DFT results

| crystal | space group | case | method | remark | result |
|---|---|---|---|---|---|
| InP | F-43m | under a constant hydrostatic tension of 2 GPa, in shear on (111) along [11-2], other stresses relaxed, stress and strain counted from the hydrostatic state | r2SCAN | - | shear stress (true) at 1.4% applied shear strain 0.37 GPa; shear stress (true) at 3.5% applied shear strain 0.90 GPa; shear stress (true) at 7% applied shear strain 1.69 GPa; shear stress (true) at 10.5% applied shear strain 2.38 GPa; shear stress (true) at 14% applied shear strain 2.97 GPa; shear stress (true) at 17.5% applied shear strain 3.47 GPa |
| bare Rh(111) | - | reaction C5H5* → C5H4* + H* (ligand's decomposition on a metal; following CpH → C5H5* + H), 0.99 nm² cell | RPBE//r²SCAN+rVV10 | not checked against measurements; its electronic state is in doubt; r2SCAN+rVV10's magnetism here may be an artefact | reaction energy, E(products) − E(reactants) 0.74 eV |
| aqueous-phase deprotonation step [Zr(C3H2O4)(OH)2(H2O)3] → [Zr(C3H2O4)(OH)3(H2O)]⁻ + H2O + H⁺ | - | ligand, in any protonation state: malonate | ωB97M-V/SMD//B3LYP-D4 with no outer waters and a literature proton hydration energy | this method missed its lab check; the method's mean absolute error on like measurements is 4.1 log units | dissociation constant (pKa, 25 °C) 0.9; standard free energy of reaction (ΔG°_r, 25 °C) 5.2 kJ/mol |
| Si(111), with one F on each top Si atom | - | etch step (*Si)3Si• + HBr(g) → (*Si)3SiBr + H(g) (the dangling bond taking Br from HBr), 1.15 nm² cell | HSE06-D3(BJ)//r²SCAN+rVV10 | not checked against measurements | binding energy of the reactant on the surface before reaction (negative if bound) -0.33 eV; reaction energy from the separated reactants to the separated products 0.22 eV; energy of the adsorbed products relative to the separated reactants, before desorption 0.22 eV; desorption energy of the gaseous reaction product 0.00 eV |
| tetragonal (P42/nmc) ZrO2 co-doped with 6.25 at.% Ga and 6.25 at.% Nb (cation basis) | - | zero external stress, random alloy modelled by one Zr28Ga2Nb2O64 SQS | r²SCAN+rVV10 | this method missed its lab check; the cell is held, and may deform if free | direction-averaged clamped-strain static permittivity 56.5; smallest principal component of the clamped static dielectric tensor 17.9; intermediate principal static dielectric constant (strain-clamped) 70.8; ε_max^S (static, largest principal value) 80.8 |
| AbA BaB-stacked van der Waals heterostructure of monolayer WSSe (Se-W-S, Se side down) on monolayer WSe2 | - | stacking order: bottom → top, anions: uppercase, in-plane lattices: strained to match | rev-vdW-DF2 | not checked against measurements | energy of the valence band top measured from the vacuum level above -5.872 eV; CBM vs. vacuum (top surface) -4.576 eV |
| monoclinic (P21/c) HfO2 | - | clamped to the polar phase's (011) plane at -1% biaxial strain, in its own lowest orientation | HSE06 on r²SCAN+rVV10 geometries | not checked against measurements | energy relative to the polar o-phase (Pca2_1) film -30.3 meV per formula unit |
| TiSi2 | Fddd, #70 | substitutional tin on the titanium site, cell axes in order of increasing length a, b, c | r2SCAN | not checked against measurements | defect formation energy relative to the lowest-energy Sn site at the Ti-rich limit where a native defect becomes spontaneous 4.25 eV; defect formation energy relative to the lowest-energy Sn site at the Si-rich limit where a native defect becomes spontaneous 0.00 eV; formation energy above that of the most favorable Sn site, for chemical potentials at the middle of their allowed range 1.51 eV |
| reaction MoCp2Cl2* + H* → MoCp2Cl* + HCl* on Mo(110) | - | - | harmonic transition-state theory on optB88-vdW//rev-vdW-DF2 | the same calculation in rev-vdW-DF2 missed its lab check on barriers; the barrier may be far too high, as the path may not begin at the reactant's lowest pose; probably too high; only an estimate, as no saddle converged | log10 of the forward rate constant in s⁻¹ at 200 °C, per site at unit coverages -19.4; log10 of the forward rate constant in s⁻¹ at 300 °C, per site at unit coverages -13.3; log10 of the forward rate constant in s⁻¹ at 400 °C, per site at unit coverages -9.1; lg(k_rev/s⁻¹) at 300 °C, site-normalised, unit coverages -20.2 |
| SiH2Cl2 adsorbed on Si-terminated CoSi2(111) precovered with 6.3 CH2CHCH2 per nm² | - | 1.12 nm² cell | rev-vdW-DF2 | the surface itself rearranges; the search may have missed a lower arrangement of the layer | Bader charge on the adsorbate (net) -0.01 e; adsorption-induced work function change 0.17 eV; highest adsorbate normal-mode frequency (harmonic approximation) 2252 cm-1 |
| gas-phase reaction W(C6H6)2 → W(cyclo[CCHCHCHCHCH])(C6H6) + H | - | - | a collision-limit estimate on PBE0-D3(BJ) with Lindemann falloff | not checked against measurements | log₁₀ k_ub (s⁻¹), upper bound at T = 300 °C and p(N2) = 100 Pa -18.0 |
| 4H-SiC(0001) with one OH bonded to every surface silicon atom | - | etch step (*C)3Si(OH) + HF(g) → (*C)3SiF + H2O(g) (HF replacing OH), lateral cell size: 0.98 nm² | HSE06-D3(BJ)//r²SCAN+rVV10 with a CCSD(T) cluster correction | not checked against measurements; on the hexagonally stacked one of this polytype's two terraces | initial-state adsorption energy E_ad (negative for binding) -0.41 eV; reaction energy from separated reactants to separated products -0.11 eV; reaction energy ΔE_r (free reactants to adsorbed products, desorption excluded) -0.55 eV; energy required to desorb the volatile reaction product 0.44 eV |
| adsorbed TaBr5 + adsorbed H → adsorbed TaBr4 + adsorbed HBr on Al-terminated Al3Ta(110) | - | - | RPBE//rev-vdW-DF2 | close to its periodic image, so may depend on the cell's size; probably too high; only an estimate, as no saddle converged | activation energy E_a (reference: reactants adsorbed separately) 0.40 eV |
| amorphous Al2O3 film surface with an areal OH density of 7.2/nm² | - | reaction O-H* + BuCN → O-(BuCN·H)* (BuCN = pentanenitrile), 1.11 nm² supercell, gas pressure 10 Pa | transition-state theory on r²SCAN+rVV10 | this method missed its lab check on sticking probabilities; a higher saddle may lie on the way; one patch of a glass that a learned potential made; the slab has a lower form | activation energy of the reaction from the adsorbed state, from the local Arrhenius slope at 250 °C 1.25 eV; lg(A/s⁻¹) for the forward reaction of the adsorbed reactant, T = 250 °C 11.6; log10(k/s⁻¹) from the adsorbed state at 250 °C -0.4; log10(k_rev/s⁻¹) at 250 °C 5.2; log10 of the gross forward rate per site in s⁻¹ at 250 °C, not corrected for the reverse reaction -3.5 |
| CH3CH2CH2CH3_ads on ruthenium (10-11) | - | - | rev-vdW-DF2 | - | adsorption zero-point energy difference, adsorbed minus free state -0.03 eV; Bader charge on the adsorbate (net) 0.02 e; adsorption-induced work function shift Δφ for a surface area of 0.93 nm² per adsorbate -0.82 eV; highest adsorbate normal-mode frequency (harmonic approximation) 3014 cm-1 |
| gaseous MoCl3(NCMe)⁺ | - | triplet, cation of: (acetonitrile)trichloromolybdenum | B2GP-PLYP-D3(BJ)//ωB97X-D3(BJ) | the singlet is spin-contaminated, so the true gap is probably about twice this | ΔE_elec(singlet − triplet) 0.33 eV |
| amorphous oxide with a metal composition of In:Ga:Zn = 3:1:1 | - | In atom (with a share of the trapped electrons; neighbours O at 2.17, 2.17, 2.18 and 2.40 Å; nearest metal Zn at 2.75 Å; 1.66 Å from the defect) at an O vacancy (charge 0; the missing O was bonded to 2 In and 2 Zn; nearest metals In at 1.7 Å, Zn at 2.1 Å, In at 2.2 Å, Zn at 2.6 Å and Ga at 3.2 Å) | HSE06 on r²SCAN geometries | such values missed their lab check, which had only other elements; a learned potential made the glass | QCC C_Q for In-115 213 MHz; electric field gradient asymmetry parameter 0.43 |
| gallium zinc oxide (amorphous, 1 Ga per 5 Zn) | - | O vacancy (charge +1) | r2SCAN | not checked against measurements; a learned potential made the glass; such forms are almost never the stable ones; some sites may ionize in a larger cell; some sites aren't minima in HSE06 | site-averaged root-mean-square width of the overall ESR hyperfine envelope from In, Ga and H nuclei (30 sites) 29.4 mT; minimum standard deviation of the full EPR spectrum due to In, Ga and H hyperfine coupling among 30 sites 0.2 mT; maximum standard deviation of the full EPR spectrum due to In, Ga and H hyperfine coupling among 30 sites 80.8 mT; spread in overall ESR rms width from combined In, Ga and H hfs (1σ over 30 sites) 29.5 mT |
| ScNiSi3 | Cmmm, #65 | r²SCAN geometry, c < a < b setting | HSE06 + Boltzmann transport with a constant mean free path | not checked against measurements | three-axis-averaged transverse orbital Δρ/ρ(0) at Bℓ = 100 T nm (ℓ the mean free path) 2.3 %; three-axis-averaged transverse orbital Δρ/ρ(0) at Bℓ = 1000 T nm (ℓ the mean free path) 57 %; orbital LMR at B × MFP = 100 T nm (mean of three axes) 0.87 %; orbital LMR at B × MFP = 1000 T nm (mean of three axes) 17 % |
| β-Si3N4(0001) surface with 6.0 NH2 groups and 6.0 NH groups per nm² | - | etch step (*N)HfF3 + H2O(g) → *NH + HfF3(OH)(g) (H2O breaking the last Hf-N back bond; once the site has reacted with 2 HF; Hf in place of the reacting Si atom; the site also has a dative bond to *NH2), lateral cell size: 1.50 nm² | transition-state theory on r²SCAN+rVV10 | this method missed its lab check on barriers; the products lie above the transition state | log10 of the reaction rate per free site in s⁻¹ from the gas phase at 1 Torr and 25 °C 0.5; log10 of the reaction rate per free site in s⁻¹ from the gas phase at 1 Torr and 250 °C 0.7; log10 of the reaction rate per free site in s⁻¹ from the gas phase at 1 Torr and 600 °C 0.9; log10 of the rate constant in s⁻¹ for reaction from the adsorbed state at 25 °C 2.9; log10 of the rate constant in s⁻¹ for reaction from the adsorbed state at 250 °C 6.9; log10 of the rate constant in s⁻¹ for reaction from the adsorbed state at 600 °C 9.0 |
| gas-phase oxidative addition Pt(CH3)2(cod) + SiH2Cl2 → PtH(SiHCl2)(CH3)2(cod) | - | cod: 1,5-cyclooctadiene | transition-state theory with Eckart tunneling on ωB97M-V//ωB97X-D3(BJ) | this method missed its lab check on rates; may be far slower at low pressure | log10(k_∞/cm³ molecule⁻¹ s⁻¹) at 100 °C -22.7; log10(k_∞/cm³ molecule⁻¹ s⁻¹) at 200 °C -21.3; log10(k_∞/cm³ molecule⁻¹ s⁻¹) at 300 °C -20.4; log10(k_∞/cm³ molecule⁻¹ s⁻¹) at 400 °C -19.7 |
| Si0.5Ge0.5(100), with OH on each dimer's Si and H on its Ge, on alternate sides of the row | - | band of the Si-O stretch of OH bonded to Si (mixed with the motion of the slab's own bonds; bend of OH bonded to Si; the higher in wavenumber of 2 such; one mode per cell), slab model with a cell area of 1.2 nm² | r²SCAN+rVV10 | one random arrangement of the alloy | harmonic normal-mode frequency 882 cm-1 |
| ferroelectric Pca2_1 Hf0.5Zr0.5O2(001) film sandwiched between Pt(111) electrodes under short-circuit conditions | - | 8 cation layers thick, ordered alloy, fcc Pt strained to match the film, abrupt interfaces, single domain, polarization relative to cubic fluorite | PBEsol on r²SCAN+rVV10 geometries | the same calculation in HSE06 missed its lab check; the electrode is strained by up to 5.7%; an electrode reconstructed | electron Schottky barrier height with polarization pointing away from the interface 2.45 eV; electron SBH at the interface on the head side of the polarization vector 2.57 eV; p-type SBH (polarization away from the interface) 1.57 eV; hole barrier Φ_h at the interface with positive bound polarization charge 1.45 eV |
| α-quartz SiO2 | - | complex formed by substitutional nitrogen on the oxygen site and substitutional phosphorus on the silicon site, charge -1, spin 1/2, about C1 symmetry, nucleus: O with 1 Si at 1.61 Å and 1 P at 1.65 Å, 1.65 Å from the atom with the most spin | DD-PBE0 on HSE06 geometries | this charge is never the stable one | ¹⁷O isotropic hyperfine coupling constant -42.4 MHz; ¹⁷O dipolar hyperfine coupling T (A∥ = a_iso + 2T) -2.07 MHz; eQV_zz/h at the ¹⁷O nucleus -7.57 MHz; local spin population from Voronoi analysis 0.016 electrons |